DFT results

| crystal | symmetry | case | theory | work function Φ [eV] |
|---|---|---|---|---|
| Rh2Pt(0001) surface | P-3m1 | 19.9 Å film | HSE06 | 5.09 |